B2 NiGa (Pm-3m), -3% biaxial strain in the (110) plane, other dimensions held
functional: GGA-PBEsol
mean NN distance: 2.414 Å
minimum first-shell coordination distance d$_{min}$ of Ni: 2.414 Å
maximum first-shell bond length around nickel: 2.464 Å

rhombohedral Zr$_{2}$Ni$_{8}$AgGa (R3m), (0001) biaxial strain, ε = -2%
functional: GGA-PBEsol
near-Fermi-level density of states (DOS, window half-width ≈ 0.4 eV): 0.762 states/eV per atom